According to r²SCAN ΔSCF on r²SCAN+rVV10 geometries, an N atom (bonded to 2 C and Hf, and to Hf of the surface; N-C 1.47 Å, N-Hf 2.28 Å, N-surface Hf 2.29 Å) of intact adsorbed HfCp(NMe2)3 on clean (-111) face of HfO2 in the monoclinic phase (areal coverage of 0.76 per square nanometer) (remark: not checked against measurements) has a N 1s CLS referenced to N bonded to 2 C and Hf in free CpHf(NMe2)3, average of 3 like atoms of 0.05 eV, a ΔEIS(N 1s) relative to N bonded to 2 C and Hf in gaseous HfCp(NMe2)3, averaged over 3 such atoms of 1.09 eV and a core-hole screening contribution to the nitrogen 1s shift relative to N bonded to 2 C and Hf in gaseous HfCp(NMe2)3, mean of 3 such atoms of -1.04 eV.
At the rev-vdW-DF2//r²SCAN+rVV10 level, the reaction SiHCl3(g) → SiHCl2* + Cl* (dissociative adsorption; SiHCl2 goes to the Ge atom and Cl to the Sn atom) at neighbouring atoms of two dimers in one row (bare Ge and bare Sn) on otherwise H-covered Ge(001)-2×1 (2.56 nm² cell) (remark: r2SCAN+rVV10 missed its lab check on barriers) shows an activation barrier from the adsorbed state of 0.49 eV, a transition-state energy relative to the separated reactants of 0.06 eV, an activation energy for the back reaction of 1.32 eV and an Ea,overall (largest energy increase from any state to a later one) of 0.49 eV.
According to B3LYP-D4/C-PCM with no outer waters, Mn(C3H4N2)2(H2O)5²⁺ (aq) (pentagonal bipyramidal, sextet, ligand bound by 2 ring N, protonated at ring N ×2; ligand, in any protonation state: pyrazole) has a highest ν_harm of 3842 cm-1.
At the DFT-HSE06 level, near-interface O vacancy in GeO2/Ge(001) (1.9 Å into the amorphous GeO2 from interface 1, total charge 0, reaction: Ge-Ge + H2O → Ge-OH + H-Ge) (remark: one path at one site in one model; may include a change elsewhere in the stack; more than one step, with one saddle converged; the products have a lower arrangement; not checked against measurements) shows a barrier height for the reverse reaction of 1.03 eV.
At the DFT-HSE06 level, the Ca_Al-Hf_Al associate in α-aluminium oxide in R-3c (charge -1, spin 1/2, about C3 symmetry, nucleus: Al with 6 O at 1.81 to 2.01 Å, 2.9 Å from the atom with the most spin, mean of 3 alike) (remark: the isotropic part lacks core polarization) shows a principal ²⁷Al hyperfine coupling of smallest magnitude of 9.12 MHz, a principal ²⁷Al hyperfine coupling of second-largest magnitude of 9.34 MHz and a largest-magnitude principal component of A(²⁷Al) of 10.7 MHz.
According to r²SCAN ΔSCF on r²SCAN+rVV10 geometries, a Si atom (in SiH3; bonded to 3 H, and to O of the surface) of the adsorbed product of the step O-H* + SiH3(NiPr2) → O-SiH3* + HNiPr2 on O/TiN(111) (1 ML in bulk-continuation N sites, 1/3 of the O present as OH) (areal coverage of 1.08 per square nanometer) (remark: not checked against measurements; an idealized termination; the product may have lower forms) has a ΔBE(Si 2p3/2) vs. Si bonded to 3 H and N in SiH3(NiPr2)(g) (adsorbate-free surface work function added) of -1.21 eV, an initial-state part of the Si 2p3/2 shift (relative to Si bonded to 3 H and N in gaseous SiH3(NiPr2), after adding the adsorbate-free surface's work function) of 0.38 eV and a final-state (screening) part of the Si 2p3/2 shift (relative to Si bonded to 3 H and N in gaseous SiH3(NiPr2), after adding the adsorbate-free surface's work function) of -1.59 eV.
At the DFT-r2SCAN level, InP (space group F-43m) doped with 6.1×10²⁰ cm⁻³ Mn occupying 3.12% of the In sublattice (neutral-dopant supercell, cell held at the pristine r2SCAN+rVV10 lattice, point symmetry -43m at the site, spin-orbit coupling omitted) (remark: not checked against measurements) shows an rms hole–defect scattering matrix element of the dopant multiplied by supercell volume Ω, for q = 0.53 Å⁻¹ at 0.23 eV from the valence band maximum of 110 eV Å³.
At the DFT-PBEsol level, Ni at the coincidence boundary between Cu (111) and 3C-SiC (-1-1-1) terminated by C (solute coverage 1 atom per 0.72 nm², 13:9 coincidence cell, 13.9° rotation, SiC strained -1.4% and -1.4%) (remark: not checked against measurements; an idealized interface, with no sites tried inside the SiC) shows a solute segregation energy to the lowest-energy site from a substitutional site in bulk Cu (negative if bound) of -0.03 eV.